Simulation summary

According to PBE0+SOC, Al5P2As3 in R3m has a computed lowest direct bandgap of 3.623 eV.
At the DFT (PBEsol) level, Si2GeSn in P3m1 (-1% biaxial strain parallel to (10-10)) shows a lattice parameter c of 6.677 Å, a volumetric mass density of 4.358 g/cm³, an average distance from each atom to its closest neighbor of 2.437 Å, a shortest bond length from Ge to its first coordination sphere of 2.386 Å, a longest Ge–neighbour distance in the first coordination sphere of 2.553 Å and a strain perpendicular to the (10-10) plane of 0.712 %.
According to HSE12+SOC, GeBi2Te4 in R3m (remark: doubtful: the gap is so narrow that the bands may be crossed or inverted) has a computed lowest direct bandgap of 0.117 eV. Measurements on GeBi2Te4 (trigonal, R-3m) find a band gap of 0.19 eV.
At the r2SCAN meta-GGA level, La5Ag in P4/mmm (+1% biaxial strain parallel to (110)) (remark: without LO-TO splitting) shows a highest-frequency Γ mode without LO–TO splitting of 94 cm-1.
According to r2SCAN meta-GGA, Rb2AcYTe4 in P2/m has a lattice constant a of 8.160 Å, a cell parameter along the b axis of 4.701 Å, a lattice parameter c of 8.944 Å, a volumetric mass density of 5.064 g/cm³, an average distance from each atom to its closest neighbor of 3.307 Å and an angle between the a and c axes of the conventional cell of 107.6 °.
According to r2SCAN meta-GGA, LiSr2AgO4 in P4/mmm (under uniaxial strain of -1.5% in the [001] direction) has a strain energy of 1.599 meV/atom and a uniaxial normal stress (compression negative) of -2.484 GPa.
At the optB88-vdW level, V2Nb2CN3 in Pmm2 shows a density of states N(E) averaged over approximately EF ± 0.2 eV of 0.512 states/eV per atom.
At the SevenNet-0 (machine-learned potential) level, Ti2W in I4/mmm (-3% biaxial strain parallel to (001)) shows a lowest optical phonon frequency at Γ (imaginary shown as negative) of 108.0 cm-1.
According to PET-OMat-S (machine-learned potential), Cu3In3SeS5 in P31m has a G_Hill of 18.69 GPa, a modulus of elasticity (Hill average) of 50.68 GPa, a C11 of 90.59 GPa, a C12 of 49.28 GPa, a C13 of 33.89 GPa and a C33 of 111.4 GPa.
According to r2SCAN meta-GGA, Ca2CuAuN in P4/mmm has a density of states N(E) averaged over approximately EF ± 0.2 eV of 0.426 states/eV per atom, an intraband plasma frequency ωp (isotropic average) of 4.384 eV, a c-axis Drude plasma frequency of 5.806 eV, a (ρλ)_avg over directions of 15.60 10⁻¹⁶ Ω m², a basal-plane ρλ of 22.61 10⁻¹⁶ Ω m² and a ρ × λ parallel to the c axis of 9.626 10⁻¹⁶ Ω m².
According to MACE-MPA-0 (machine-learned potential), WRh2Cu in I4/mmm has a B0 of 264 GPa.
According to optPBE-vdW, CsMg4PAs2 in P4/mmm has a volume of 27 A^3/atom.
At the PET-MAD-S 1.6 (machine-learned potential) level, In4GeSb2Te in I-42m shows a volume of 34 A^3/atom.
According to HSE06 hybrid DFT, tetragonal SiS2 (-1.6% biaxial strain parallel to (001)) has a computed lowest direct bandgap of 4.260 eV.
According to r2SCAN meta-GGA, K2ThSnSeS3 in Pm has a heat of formation of -1.6 eV atom⁻¹.
At the r2SCAN meta-GGA level, Cs2MgCdBr6 in Fm-3m (remark: doubtful) shows a mh* (harmonic average over directions) of 1.112 m_e.
According to SevenNet-l3i5 (machine-learned potential), BeZn4S3Te2 in R3m has a heat of formation of -0.6 eV atom⁻¹.
At the r2SCAN meta-GGA level, Ca4TeSe3 in R-3m shows a mh* (harmonic average over directions) of 0.497 m_e.
According to r2SCAN meta-GGA, ZnIn4As4S in R3m (fixed ZnIn4P4S cell) has an average distance from each atom to its closest neighbor of 2.490 Å and an average distance from the As site to its 4 nearest neighbors of 2.538 Å.
According to r2SCAN meta-GGA, TiMo2B4 in Immm has a volume of 10 A^3/atom.
According to EAM (force field), TiW6 in R-3m has a volume of 16 A^3/atom.
According to r2SCAN meta-GGA, In2AlGaTe4 in P1 has an electron effective mass of 0.28 m_e.
At the DFT (PBEsol) level, SrPbMgO2ICl in Cm shows a heat of formation of -2.0 eV atom⁻¹.
At the r²SCANh level, FrTl2NbS4 in I-42m (under uniaxial strain of +0.8% in the [110] direction) shows a computed VBM–CBM gap of 3.4 eV.